Bi2RuAlO6 (No. 123) was studied in DFT-PBE (remark: doubtful), where its spin polarization near EF equals -8.04 % and its largest atomic spin magnetic moment equals 0.510 μB.
BiInGa2O6 (No. 148) (R-3 order with 100% unlike pairs) was studied in DFT-r2SCAN, where its electron effective mass equals 0.69 m_0.
CsAuTe (No. 51) (-3.6% biaxial strain in the (001) plane, other dimensions held) was studied in DFT-PBEsol, where its minimum optical phonon frequency ω_min at the Γ point (imaginary modes negative) equals 43.56 cm⁻¹.
Ti4Al2CN (No. 164) (-2.4% biaxial strain in the (10-10) plane) was studied in revPBE, where its density of electronic states g(E) within roughly 0.2 eV on either side of the Fermi level equals 0.435 states/eV per atom.
Sn4S3Se (R-3m) was studied in DFT-PBEsol, where its formation energy from the elements equals -0.45 eV atom⁻¹.
MnB2 (manganese diboride) (No. 191) (-2.4% biaxial strain in the (11-20) plane) was studied in MACE-MPA-0 (machine-learned potential) (remark: not the ground state), where its E(ε) − E(0) equals 13.12 meV atom⁻¹ and its ⟨σ∥⟩ (tension positive) equals -12.82 GPa.
Within DFT-r2SCAN, Ag2PtF6 (No. 164) is found to have an electron effective mass of 1.30 m_0.
Within DFT-PBEsol, LaYO3 (lanthanum yttrium oxide) (No. 164) (+3% biaxial strain in the (0001) plane) (remark: doubtful) is found to have a harmonic mean of the directional hole effective masses of 2.574 m_0.